β-silicon nitride (P63/m), substitutional Pt impurity at the Si site (Pt_Si), charge -1, spin 1/2, about C1 symmetry, nucleus: N with 2 Si at 1.71 to 1.72 Å and 1 Pt at 2.04 Å, 2.04 Å from the atom with the most spin by HSE06 hybrid DFT => ¹⁴N Fermi contact hyperfine constant 7.27 MHz, b(¹⁴N) in A∥ = a + 2b 1.95 MHz, ¹⁴N nuclear quadrupole coupling constant -3.71 MHz, electric field gradient asymmetry parameter 0.76, N↑ − N↓ in the atom's Voronoi cell 0.032 electrons, atomic s spin population ρs (PAW sphere) 0.003 electrons